At the r²SCAN+rVV10 level, CaPt2Bi2 (P21/m, No. 11) shows an unscreened Drude plasma energy of 3.93 eV, a lowest principal unscreened plasma frequency of 2.34 eV, a lowest bulk plasmon energy of 11.63 eV, a plasmonic quality factor −ε_1/ε_2 at 633 nm of 0.13, a solar absorptance α_s (opaque) of 44 % and a luminous transmittance of a 10 nm thick film of 32 %.

According to r2SCAN, Sc3Al3C (Fd-3m, No. 227) has an unscreened Drude plasma energy of 2.45 eV, a lowest bulk plasmon energy of 14.89 eV, a solar absorptance α_s (opaque) of 45 %, a luminous transmittance of a 10 nm thick film of 19 % and an average interband dielectric loss factor ε″ over the 800–2500 nm band of 32.

According to r²SCAN+rVV10, Ba3SnN (P63/mmc, No. 194) has an unscreened Drude plasma energy of 2.20 eV, a lowest principal unscreened plasma frequency of 1.83 eV, a lowest bulk plasmon energy of 1.09 eV, a width Δ(ħω) of the transparency band above the plasmon of 0.10 eV, a solar absorptance α_s (opaque) of 66 % and a luminous transmittance of a 10 nm thick film of 48 %.

According to r2SCAN, Nb5W2Mo5 (C2/m, No. 12) has an unscreened Drude plasma energy of 6.81 eV, a lowest principal unscreened plasma frequency of 6.67 eV, a lowest bulk plasmon energy of 10.88 eV, a plasmonic quality factor −ε_1/ε_2 at 633 nm of 0.11, a solar absorptance α_s (opaque) of 32 % and a luminous transmittance of a 10 nm thick film of 16 %.

According to r2SCAN, LaNb2N3 (Immm, No. 71) has an unscreened Drude plasma energy of 4.37 eV, a lowest principal unscreened plasma frequency of 3.32 eV, a lowest bulk plasmon energy of 14.01 eV, a solar absorptance α_s (opaque) of 48 %, a luminous transmittance of a 10 nm thick film of 30 % and a width of the hyperbolic region of 0.00 eV.

At the r2SCAN level, Cu3CrS4 (P-43m, No. 215) shows an unscreened Drude plasma energy of 1.51 eV, a lowest bulk plasmon energy of 0.51 eV, a width Δ(ħω) of the transparency band above the plasmon of 0.12 eV, a solar absorptance α_s (opaque) of 73 %, a luminous transmittance of a 10 nm thick film of 50 % and an average interband dielectric loss factor ε″ over the 800–2500 nm band of 2.5.

According to r2SCAN, Ba2Sr3In5Sn (P-6m2, No. 187) has an unscreened Drude plasma energy of 1.94 eV, a lowest principal unscreened plasma frequency of 1.25 eV, a lowest bulk plasmon energy of 9.92 eV, a plasmonic quality factor −ε_1/ε_2 at 633 nm of 0.03, a solar absorptance α_s (opaque) of 44 % and a luminous transmittance of a 10 nm thick film of 25 %.

According to r2SCAN, SrCaPd2Zn (Imm2) has an unscreened Drude plasma energy of 4.69 eV, a lowest principal unscreened plasma frequency of 4.05 eV, a lowest bulk plasmon energy of 7.14 eV, a plasmonic quality factor −ε_1/ε_2 at 633 nm of 0.41, a solar absorptance α_s (opaque) of 40 % and a luminous transmittance of a 10 nm thick film of 42 %.

According to r2SCAN, TaCuGa (I4/mmm, No. 139) has an unscreened Drude plasma energy of 4.17 eV, a lowest principal unscreened plasma frequency of 4.10 eV, a lowest bulk plasmon energy of 18.69 eV, a solar absorptance α_s (opaque) of 47 %, a luminous transmittance of a 10 nm thick film of 26 % and a width of the hyperbolic region of 0.00 eV.

According to r2SCAN, LaZrRh (P4/nmm, No. 129) has an unscreened Drude plasma energy of 4.40 eV, a lowest principal unscreened plasma frequency of 4.22 eV, a lowest bulk plasmon energy of 12.24 eV, a solar absorptance α_s (opaque) of 45 %, a luminous transmittance of a 10 nm thick film of 27 % and a width of the hyperbolic region of 0.00 eV.

According to r2SCAN, Cu18Ga (R-3, No. 148) has an unscreened Drude plasma energy of 7.64 eV, a lowest principal unscreened plasma frequency of 7.36 eV, a lowest bulk plasmon energy of 10.49 eV, a plasmonic quality factor −ε_1/ε_2 at 633 nm of 1.5, a solar absorptance α_s (opaque) of 19 % and a luminous transmittance of a 10 nm thick film of 41 %.

At the r2SCAN level, Y3Pd2Ga4 (C2/m, No. 12) shows an unscreened Drude plasma energy of 3.63 eV, a lowest principal unscreened plasma frequency of 2.79 eV, a lowest bulk plasmon energy of 13.91 eV, a plasmonic quality factor −ε_1/ε_2 at 633 nm of 0.47, a solar absorptance α_s (opaque) of 43 % and a luminous transmittance of a 10 nm thick film of 39 %.